First-principles data

Ba2CrO6Ru (#225) was studied in r²SCAN+U, where its calculated energy band gap equals 1.1 eV. Within GGA-PBE, CsHgO4P (#82) is found to have a ρ of 5.18 g/cm³, a formation energy ΔEcp relative to the most competing phases of 36 meV/atom and an atomization energy per atom of 4.07 eV per atom. lanthanum oxyselenide (La2O2Se) (#11) was studied in GGA-PBE, where its ρ equals 5.80 g/cm³, its formation energy ΔEcp relative to the most competing phases equals -102 meV/atom and its atomization energy per atom equals 6.56 eV per atom. Within r²SCAN, MgVN2 (P63/mmc) is found to have a ρ of 4.71 g/cm³, a formation energy ΔEcp relative to the most competing phases of 56 meV/atom, an atomization energy per atom of 5.14 eV per atom and a D(EF) of 0.14 per eV per atom.